First-principles data

formula	symmetry	case	method	remark	result
amorphous In-Ga-Zn oxide (In:Ga:Zn = 5:1:6)	-	O atom (bonded to 3 In and 1 Zn; to 3 In without the defect; 2.76 Å from the defect) at an O vacancy holding one H (charge -1; as H on metal; the missing O was bonded to 4 In; nearest metals In at 1.5 Å, In at 2.1 Å, In at 2.2 Å, In at 2.5 Å and Zn at 3.7 Å)	LAK on r2SCAN geometries	such values missed their lab check; a learned potential made the glass; it may ionize in a larger cell; metals trap two of the electrons, and in HSE06 such forms are almost never as stable as charge +1	NQCC C_Q for ¹⁷O 2.38 MHz
AlN(10-10), with one F on each top Al and one H on each top N	-	N atom (bonded to 2 C and Hf; one of 3 alike) of intact adsorbed Hf(NMe2)4, 1.08 nm⁻² coverage	PBEsol ΔSCF on r2SCAN+rVV10 geometries	not checked against measurements	N 1s core-electron binding energy shift (ΔCEBE) relative to N coordinated by 2 C and one Hf in the free TDMAH molecule 0.61 eV
one oxygen atom introduced into the amorphous Ni50Ta50 structure	-	one cell, highest-energy saddle of the lowest-barrier percolating path, nearby atoms: Ni 1.87 Å, Ta 2.01 Å, Ta 2.05 Å, Ta 2.12 Å, ZPE omitted	PBEsol on rescaled r2SCAN geometries	not checked against measurements; for H in metallic glasses such barriers are mostly above the measured ones; a learned potential made the glass	permeability activation energy EΦ per atom referenced to ³O2(g) -1.84 eV
pristine α-Al2O3(1-102)	-	ordered monolayer of the amine C12H27N (R-NH2 → RNH2*, R = dodecyl), areal density 4.11 nm⁻², 1-molecule supercell	rev-vdW-DF2	this kind of calculation missed its lab check; such tilts were far too large	off-normal tilt of the molecular chains 46 deg
a free-standing (001) film of 6 cation layers cut from monoclinic (P21/c) HfO2	-	2×1 cell, bare, doped with 1 La for Hf and 1 F for O per 53 Å² cell, dopants in the outermost cation layer	r2SCAN+rVV10	not checked against measurements	⟨ECoN⟩ of La 4.0; ⟨d_bond⟩ of La 2.324 Å; mean net atomic charge of La from Bader analysis 2.18 e; average number of cations bonded to F 2; ⟨d_bond⟩ of F 2.380 Å; mean net atomic charge of F from Bader analysis -0.79 e
SiH2Cl2* dissociation to SiHCl2* + H* on the (10-12) face of Si-terminated NbSi2 carrying 7.8 CH3O per nm²	-	simulation cell of 1.53 nm² in the surface plane	r2SCAN+rVV10//rev-vdW-DF2	not checked against measurements; the surface itself rearranges; an adsorbed state may be short-lived; it may split as it lands	ΔrE for separately adsorbed species 0.71 eV
Ta(110) (clean surface)	-	ordered monolayer of the thiol C6H5F9S (R-SH → RS* + ½ H2, R = 1H,1H,2H,2H-perfluorohexyl), areal density 3.26 nm⁻², 1-molecule supercell	rev-vdW-DF2	this kind of calculation missed its lab check; such tilts were far too large	off-normal tilt of the molecular chains 42 deg
SiO2 on Si3N4	-	Si atom (bonded to 3 N at 1.82 to 1.93 Å; 5.5 Å from the defect's centre; 2.1 Å into the amorphous Si3N4 from the interface) at a Si dangling bond (backed by three N) with Al in place of the Si (charge -3; spin moment 1 μB; 2.1 Å into the amorphous Si3N4 from the interface) in a stack	HSE06 ΔSCF	atoms' shifts narrowly missed their lab check; one small model of the interface; the mean of any spin-split line; the frozen core made Si's shifts 12% too large in test molecules	ΔBE (Si 2p, same atom, with defect minus without) -4.09 eV
V2AlC	No. 194	migration of the rhodium interstitial	r²SCAN	-	local magnetic moment on Rh in the transition state 0 μB; relaxation volume at the saddle point 17.2 Å^3; minimum Rh-Al distance at the transition state 2.19 Å; minimum Rh-V distance at the transition state 2.42 Å
the third intermediate in the aqueous cleavage of the Ti-O bond of Ti(OH)F2-OTi(OH)3 (a cluster model of TiO2) by HF2⁻	-	3 further explicit waters, etchant at 1 mol/L, a path on which the metal first binds the new group; at this point: with the bond whole and a new group other than water on the metal	B3LYP-D4/C-PCM	-	Ti(central)–O(leaving) bond length 2.027 Å
HfZrO4	No. 7	hydrogen interstitial paired with an aluminum dopant on a hafnium site (H_i–Al_Hf), polar orthorhombic phase, Hf and Zr in alternate (001) planes, charge -1, spin 1/2, about C1 symmetry, nucleus: Al with 6 O at 1.88 to 2.04 Å, part of the defect, 3.96 Å from the atom with the most spin	r2SCAN on HSE06 geometries	this charge is never the stable one; the isotropic part lacks core polarization	²⁷Al Fermi contact coupling A_iso 0.24 MHz; axial part b of the aluminum-27 hyperfine interaction (A∥ = A_iso + 2b) 0.16 MHz
breaking of the silicon–nitrogen bond of Si(CH3)(NH2)2-NHSiH3, a cluster mimicking SiCN, by the F⁻ anion with the NH4⁺ cation in water	-	3 extra explicit H2O, [preassociated etchant] = 1 M, associative mechanism	B3LYP-D4/C-PCM	this method missed its lab check; probably overstates the barrier, as another protonated group would leave first; ωB97M-V's Si-N barriers are far below those from measured etch rates	free energy rise between the two structures that determine the ωB97M-V barrier (25 °C) 57.1 kJ mol⁻¹
InN (P63mc) with S on 2.78% of the N sites (8.9×10²⁰ cm⁻³)	-	periodic array of neutral dopants, at the undoped r2SCAN lattice, no spin-orbit coupling	TASK on r2SCAN geometries	not checked against measurements	number of free electrons per dopant atom 1
the aqueous equilibrium [TiO(OH)4]²⁻ + C3H6O3 ⇌ [TiO(C3H4O3)(OH)2]²⁻ + 2 H2O	-	ligand, in any protonation state: L-lactate	ωB97M-V/SMD//B3LYP-D4 with 12 explicit outer waters plus a DLPNO-CCSD(T) correction found without them	not checked against measurements, and ωB97M-V/SMD's mean absolute error on binding constants is 2.5 log units	decimal logarithm of the equilibrium constant K at 25 °C 11.9
gas-phase reaction Mo(thd)3 + NH3 → Mo(NH2)(thd)2 + Hthd	-	thd: 2,2,6,6-tetramethyl-3,5-heptanedionato	ωB97M-V	-	absolute wavenumber of the transition state's imaginary normal mode 546 cm^-1; interatomic distance between nitrogen and hydrogen in the transition state, for the bond that breaks 1.488 Å; interatomic distance between molybdenum and oxygen in the transition state, for the bond that breaks 2.177 Å; TS O-H bond distance (bond being made) 1.066 Å; TS Mo-N bond distance (bond being made) 2.121 Å
atomic P on the ferromagnetic Ni(111) surface	-	2.1 P atoms/nm², most stable site	rev-vdW-DF2	this method missed its lab check on pure metals	reaction energy ΔE of PH3(g) → P(ads) + 3/2 H2(g) (ΔE < 0 exothermic) -1.68 eV